First-principles data

* Na2Te [Fm-3m]: PBEsol (remark: without LO-TO splitting) highest zone-center phonon frequency 160 cm⁻¹
* antiperovskite Sr3NSb [Pm-3m]: PBEsol (remark: without LO-TO splitting) highest zone-center phonon frequency 239 cm⁻¹